Simulation summary

crystal & symmetry & theory & remark & computed bandgap [eV] & expt. \\
\hline
Ac$_3$Ni$_4$Rh$_2$B$_6$C$_3$ & I4/mmm & GGA-PBEsol & - & 0.00 & - \\
aluminium fluoride (AlF$_3$) & Pnma & HSE & - & 9.14 & AlF3 (R-3c): band gap = 11.0 eV (approximate value) \\
Th$_2$HfSe$_6$ & P-31m & G0W0 with spin-orbit coupling & - & 2.59 & - \\
CaSn3O7 & P-1 & r²SCAN & - & 2.10 & - \\
Zr$_{36}$Ga$_{18}$N$_{19}$ & P-6m2 & r²SCAN & - & 0.00 & - \\
RbAlTiO$_4$ & I-4 & r2SCAN+rVV10 & - & 4.95 & - \\
HfTi$_2$AlN & Cmcm & r²SCAN & - & 0.00 & - \\
Ca2MoO5 & C2 & HSE & - & 4.41 & - \\
ordered CoGe$_{0.5}$Si$_{0.5}$ & P2$_1$ & r²SCAN & - & 0.00 & - \\
SrCa$_2$SnTe$_4$ & Pmm2 & HSE & - & 1.11 & - \\
Na$_2$Bi$_2$Ti$_3$O$_{10}$ & Pc & HSE & - & 4.03 & - \\
Zr$_6$Ni$_{16}$Si$_7$ & Fm-3m & r²SCAN & - & 0.00 & - \\
LuMg$_2$ & P4/nmm & r²SCAN & - & 0.00 & - \\
Na$_2$PdSe$_2$ & Immm & DD-RSH-CAM with spin-orbit coupling & - & 1.33 & - \\
Ba7ZnNb16O48 & Pm & r2SCANh & - & 3.58 & - \\
Cu$_3$Cd$_2$In$_3$Si$_4$S$_{16}$ & P-4 & DD-r2SCANH with spin-orbit coupling & - & 2.98 & - \\
Sc$_3$AsSe$_3$ & I4$_1$32 & r2SCAN+rVV10 & - & 0.18 & - \\
CdZn$_2$Sn$_3$N$_6$ & P31m & HSE & - & 1.36 & - \\
orthorhombic perovskite NdVO$_3$ & - & r²SCAN & 4f levels left out & 0.70 & - \\
NaMgSbO$_4$ & I-42d & HSE & - & 4.02 & - \\
Sr$_5$TaSbN$_4$ & P4/nmm & HSE & - & 1.97 & - \\
CoRhAlGe2 & P3m1 & r²SCAN & - & 0.00 & - \\
Ge$_2$Nb$_2$O$_7$ & P2$_1$ & HSE & - & 2.70 & - \\
Cs$_3$Al$_{12}$O$_4$N$_{10}$ & P-42m & HSE & - & 0.00 & - \\